a mean-field microkinetic model on r²SCAN+rVV10//rev-vdW-DF2 (worse than guessing on published processes) gives thermal atomic layer deposition of iridium on Ir(111) from sequential pulses of (MeCp)Ir(cod), CH<sub>3</sub>CH<sub>2</sub>I and H<sub>2</sub> (doses: 10 Pa for 2 s then 100 Pa for 10 s then 100 Pa for 10 s, with 5 s purges, cod: 1,5-cyclooctadiene) (remark: this model missed its lab check; the model has no sink for the precursor's carbon, so any that stays limits growth; no growth of Ir; that may be false, as this functional puts deposition too far uphill; not yet steady) a net areal density of Ir atoms added per cycle at 300 °C of 0.027 atoms/nm².